Simulation summary

Within r²SCAN+rVV10, Ca2TeSe (R-3m) (at 600 K) is found to have a cubic anharmonicity of the forces at classical thermal amplitudes as a percentage of the harmonic term of 26, a 100 × τ_4ph⁻¹/τ_total⁻¹ for heat-carrying modes of 16 and a percentage contribution of tunneling to thermal conductivity of 4.
Within r²SCAN+rVV10, BeSnSb2 (I-42d, tetragonal) (at 600 K) is found to have a cubic anharmonicity of the forces at classical thermal amplitudes as a percentage of the harmonic term of 24, a 100 × τ_4ph⁻¹/τ_total⁻¹ for heat-carrying modes of 15 and a percentage contribution of tunneling to thermal conductivity of 1.
Negative charge carriers (e⁻) in PbHfS3 (Pnma, orthorhombic) was studied in HSE06 with spin–orbit coupling, where its maximum S²σ/τ at room temperature equals 8.9 ×10¹⁰ W/(m K² s), its maximum S²σ/τ at 600 K equals 26 ×10¹⁰ W/(m K² s) and its maximum S²σ/τ at 900 K equals 42 ×10¹⁰ W/(m K² s).
Zn2NiTa2O8 (C2/c, monoclinic) was studied in r²SCAN+U and HSE06, where its wavenumber of the highest-lying longitudinal polar phonon equals 848 cm-1.
Within r²SCAN+rVV10, AlOCl (Pmmn, orthorhombic) (at 300 K) is found to have a lattice thermal conductivity along the a axis of 32 W m⁻¹ K⁻¹, a κL,b of 26 W m⁻¹ K⁻¹ and a phonon thermal conductivity parallel to c of 3.6 W m⁻¹ K⁻¹.
Within r²SCAN+U, Na4FeO3 (Cc, monoclinic) is found to have a vib. free energy (50 K) of 48 meV/atom, a vib. free energy (100 K) of 46 meV/atom, a vib. free energy (200 K) of 34 meV/atom, a vib. free energy (298 K) of 12 meV/atom, a vib. free energy (600 K) of -93 meV/atom and a vib. free energy (1000 K) of -291 meV/atom.
Within r²SCAN, YAuSnS3 (Pnma, orthorhombic) is found to have an average phonon frequency of the Y atoms of 139 cm-1, an average phonon frequency of the Au atoms of 71 cm-1, an average phonon frequency of the Sn atoms of 90 cm-1 and an average phonon frequency of the S atoms of 237 cm-1.
Negative charge carriers (e⁻) in Mg2AlTaN4 (Pmn2_1, orthorhombic) was studied in r²SCAN with spin–orbit coupling, where its (PF/τ)_max (300 K, abs(S) ≥ 100 μV/K) equals 4.4 ×10¹⁰ W/(m K² s).
Zn5SeS4 (P3m1, trigonal) was studied in r²SCAN, where its constant-volume specific heat (Cv, 298 K) equals 0.426 J/(g K).
Negative charge carriers (e⁻) in YB4 (P4/mbm, tetragonal) was studied in HSE06 with spin–orbit coupling, where its Seebeck coefficient at 600 K and a carrier concentration of 1e+18 cm⁻³ equals 3 uV/K, its Seebeck coefficient at 600 K and a carrier concentration of 1e+19 cm⁻³ equals 3 uV/K, its Seebeck coefficient at 600 K and a carrier concentration of 1e+20 cm⁻³ equals 3 uV/K and its Seebeck coefficient at 600 K and a carrier concentration of 1e+21 cm⁻³ equals -5 uV/K.
Within r²SCAN, Zr3O3N2 (Cmcm, orthorhombic) is found to have a hole polaron coupling constant α of 1.9 and a Fröhlich coupling constant αe of 1.9.
TiIrPtZn (I-4m2, tetragonal) was studied in PBEsol with spin–orbit coupling, where its phonon energy ħω below which 50% of the resistivity ρ(77 K) arises equals 13 meV.